Calculated properties

- Hf2Zr6AsP7 in Fmm2, close pair: r2SCAN+rVV10 (remark: doubtful: the reference from which the result counts may be unsound) pair binding energy (negative = bound) -0.023 eV
- YZnSn in P6₃/mmc, #194, yttrium-site lutetium (next to 6 Zn), sublattice concentration 1/12: DFT-PBEsol density of states within about 0.4 eV of the Fermi energy 0.204 states/eV per atom
- Co₃CuSn₆ in P3m1, #156: DFT-r2SCAN ρ_calc 8.407 g/cc, mean nearest-neighbour distance 2.569 Å, lattice constant a 4.146 Å, c 12.64 Å, average distance from Cu to its 8 nearest neighbors 2.737 Å, average distance from Co to its 8 nearest neighbors 2.623 Å
- In2Ga5As2Sb5 in Imm2, neutral Ga vacancy (site 2 of 3), 28-atom cell: vdW-DF-cx theoretical energy of the lowest unoccupied state relative to the highest occupied state 0.000 eV
- TaNbCoSi2 in Imm2: DFT-PBEsol (remark: doubtful: it relaxed to a cell whose proportions differ from the given one's by over 8%) theoretical energy band gap 0.0 eV
- wurtz-stannite Cu₂CdSiS₄, copper-site selenium, sublattice concentration 1/8: SCAN+rVV10 net spin magnetic moment per cell 1 μ_B, maximum local spin moment 0.262 μ_B
- Pd₁₂CuSb₃ in P4/mmm, #123, neutral antimony-site vacancy (site 1 of 2), cell size N_atoms = 32: DFT-r2SCAN mean outward NN displacement Δr around the defect -0.013 Å, maximum host-atom displacement 0.141 Å
- NaCaCoH6 in F-43m, (110) surface, 9.8 Å film: DFT-r2SCAN surface energy σ 0.7 J m-2